According to DFT (LDA), CrO3 (Ama2) (remark: doubtful) has an electron effective mass of 6.11 m_e.